According to PET-MAD-S 1.6 (machine-learned potential), Cs₂AgInCl₂F₄ (I4/mmm, No. 139) (remark: doubtful: the cell and its end members may not have kept one structure) has a mixing energy relative to Cs₂AgInCl₆ and Cs₂AgInF₆ in the Fm3̄m structure of 49.39 meV/atom.